When AlH3(N(CH3)3) adsorbed on Mo(110) precovered with 2.3 acac per nm² (1.75 nm² cell, acac: acetylacetonate) is calculated with r²SCAN+rVV10//rev-vdW-DF2 (remark: the same calculation in rev-vdW-DF2 missed its lab check on clean surfaces; it may split as it lands; the layer has a lower arrangement that the search missed), the adsorption energy (negative if bound) is -3.51 eV.

We ran ωB97M-V//r²SCAN+rVV10 on ZrCl4 on hydroxylated α-Al2O3(1-102) (4.1 terminal OH, 4.1 bridging OH per nm²) (molecular adsorption, coverage 0.82 nm⁻²) (remark: not checked against measurements; a bond of the surface opens) and found that its adsorption energy (negative if bound) is -3.66 eV.

We ran r²SCAN+rVV10 on adsorbed SiH2I2 on rutile TiO2(110) after fluorination to 5.2 terminal plus 5.2 bridging F per nm² (molecular adsorption, coverage 0.87 nm⁻²) (remark: not checked against measurements; the gap nearly closes, so it's sensitive to the cell and method; depends on the slab's thickness; the surface is metastable, as it has a lower form; at best metastable, as a reacted form is lower in r2SCAN+rVV10) and found that its adsorption energy (negative if bound) is -0.43 eV.

We ran r²SCAN+rVV10//rev-vdW-DF2 on an adsorbed iodine atom on an iridium (111) surface already bearing 3.1 acetylacetonate groups per square nanometer (1.61 nm² cell, acac: acetylacetonate) (remark: the same calculation in rev-vdW-DF2 missed its lab check on clean surfaces; the layer has a lower arrangement that the search missed; the search may have missed a lower arrangement of the layer) and found that its adsorption energy (negative if bound) is -2.86 eV.

We ran RPBE//rev-vdW-DF2 on AlCl3 adsorbed at Al/Ni-terminated NiAl(110) with 2.4 nm⁻² of pre-adsorbed dmap (1.64 nm² cell, dmap: 1-dimethylamino-2-propoxide) (remark: the same calculation in rev-vdW-DF2 missed its lab check on clean surfaces; the layer has a lower arrangement that the search missed) and found that its adsorption energy (negative if bound) is -1.18 eV.

When Rh(EtCp)(cod) adsorbed on Rh(211) precovered with 1.1 (EtCp) per nm² (1.78 nm² cell, cod: 1,5-cyclooctadiene) is calculated with RPBE//rev-vdW-DF2 (remark: the same calculation in rev-vdW-DF2 missed its lab check on clean surfaces; an adsorbate's ring lies on the surface, and has nearly left its metal), the adsorption energy (negative if bound) is 0.48 eV.

When SiMe3(NHSiMe3) adsorbed on bare hexagonal La2O3(0001) (coverage 0.83 per nm², intact) is calculated with ωB97M-V//r²SCAN+rVV10 (remark: not checked against measurements), the adsorption energy (negative if bound) is -0.95 eV.

When CH2CCH2 on the Ni-terminated (100) surface of δ-Ni2Si (axes b < a < c) bearing 8.6 SiCl species per nm² (slab cell with a surface area of 1.05 nm²) is calculated with rev-vdW-DF2 (remark: this method missed its lab check on clean surfaces; the layer has a lower arrangement that the search missed), the adsorption energy (negative if bound) is -0.23 eV.